- MnHfF6 (Fm-3m), point defect Hf(i)^0, 32-site supercell: DFT (r2SCAN) largest atomic shift in the host crystal 0.261 Å
- Ba2Au5As3 (P-4m2), point defect Kr(i)^0, 30-site supercell: DFT (r2SCAN) largest atomic shift in the host crystal 1.827 Å
- Ta2W3MoN6 (Cm), point defect O(i)^0, 36-site supercell: DFT (r2SCAN) largest atomic shift in the host crystal 0.662 Å
- La4Pt3Au (Pmm2), point defect Au(i)^0, 32-site supercell: DFT (r2SCAN) largest atomic shift in the host crystal 0.348 Å
- Ag6Cu (I4/mmm), point defect N(i)^0, 35-site supercell: DFT (r2SCAN) largest atomic shift in the host crystal 0.380 Å
- Li3ClI2 (Imm2), point defect Ar(i)^0, 30-site supercell: hybrid DFT (HSE06) largest atomic shift in the host crystal 1.724 Å
- CoPd7 (Fm-3m), point defect H(i)^0, 32-site supercell: DFT (r2SCAN) largest atomic shift in the host crystal 0.053 Å
- TaNb2 (Cmmm), neutral H interstitial, 24-atom cell: DFT (r2SCAN) largest atomic shift in the host crystal 0.075 Å
- HfZr2Ti3N6 (P2/m), point defect C(i)^0, 24-site supercell: DFT (r2SCAN) largest atomic shift in the host crystal 0.743 Å
- AuCu5Sn4 (P1), point defect Cu(i)^0, 30-site supercell: DFT (r2SCAN) largest atomic shift in the host crystal 1.908 Å
- ordered Ge2.75Si0.25C (Pm), point defect Si(i)^0, 48-site supercell: DFT (r2SCAN) largest atomic shift in the host crystal 1.106 Å
- MgH4O2Br2 (C2/m), point defect Ar(i)^0, 27-site supercell: DFT (PBEsol) largest atomic shift in the host crystal 0.128 Å
- tin(II) telluride (SnTe) (P-3m1), point defect F(i)^0, 36-site supercell: DFT (r2SCAN) largest atomic shift in the host crystal 0.344 Å
- Ba4SbSe2Br (I4/mmm), point defect Sb(i)^0, 32-site supercell: DFT (PBEsol) largest atomic shift in the host crystal 2.393 Å
- CdHgZnS3 (P3m1), point defect Cu(i)^0, 24-site supercell: DFT (r2SCAN) largest atomic shift in the host crystal 0.661 Å
- BiGaO3 (P-1), neutral O interstitial, 30-atom cell: DFT (r2SCAN) largest atomic shift in the host crystal 0.347 Å
- Sc5As4Se (I4/m), point defect Sc(i)^0, 30-site supercell: DFT (r2SCAN) largest atomic shift in the host crystal 0.435 Å
- Cd5ZnS2Se4 (Cm), neutral Zn interstitial, 36-atom cell: DFT (r2SCAN) largest atomic shift in the host crystal 0.077 Å
- Pt4PdS8 (R-3m), point defect Pd(i)^0, 26-site supercell: DFT (r2SCAN) largest atomic shift in the host crystal 2.092 Å
- Sc4PAsSb2 (P2/m), point defect As(i)^0, 32-site supercell: DFT (r2SCAN) largest atomic shift in the host crystal 0.380 Å
- Ti2B3 (Cmcm), neutral B interstitial, 50-atom cell: DFT (r2SCAN) largest atomic shift in the host crystal 0.317 Å
- MgCd2Zn4Te7 (R3m), neutral O interstitial, 42-atom cell: hybrid DFT (HSE06) largest atomic shift in the host crystal 0.409 Å
- YGaI4 (C2/m), point defect O(i)^0, 36-site supercell: r2SCAN+rVV10 largest atomic shift in the host crystal 2.310 Å
- In5GaAl2As8 (Pm), neutral In interstitial, 32-atom cell: DFT (r2SCAN) largest atomic shift in the host crystal 2.715 Å